Calculated properties

formula	symmetry	case	theory	net magnetic moment [μB/atom]
VSeTe	P-6m2	-	DFT (LDA)	0.2
VSnSe4	P-3m1	-2% uniaxial strain along [11-20]	PBE+D3(BJ)	0.2
EuCu2P4	Fddd	-	PBE+U	1.0
Dy2IrNi	Fm-3m	+1.5% uniaxial strain along [001]	DFT (r2SCAN)	2.4
Mn4PtO5	P2/m	-	PBE+U	0.0
Nb2WReS8	P3m1	-	DFT (LDA)	0.0
MnSiO3	R-3	on the lattice of MnGeO3	DFT (r2SCAN)	0.0
YMn4Ni3O12	Im-3	-	DFT (r2SCAN)	0.3